r2SCAN+U gives NiU3O10 [P-1] a Ni rms displacement from equilibrium along a, ⟨u_a²⟩^(1/2), at 298 K of 0.074 Å, an rms displacement of Ni along the b axis at 298 K of 0.076 Å, an rms vibrational amplitude of nickel in the c direction at 298 K of 0.064 Å, a U rms displacement from equilibrium along a, ⟨u_a²⟩^(1/2), at 298 K of 0.064 Å, an rms displacement of U along the b axis at 298 K of 0.060 Å and an rms vibrational amplitude of uranium in the c direction at 298 K of 0.062 Å. r2SCAN+U predicts that BBiCo₂O₁₀P₂ [P2₁/m, monoclinic] (at 600 K) has a cubic force at classical thermal amplitudes (% of harmonic) of 18, a Γ_4ph as a percentage of Γ_total for heat-carrying phonons of 12 and a tunnelling contribution as a percentage of thermal conductivity of 29.